DFT (PBE) run on WVO₄ [#65], (010) surface plane, 13.7 Å film finished: magnetic moment per atom = 0.37 μB per atom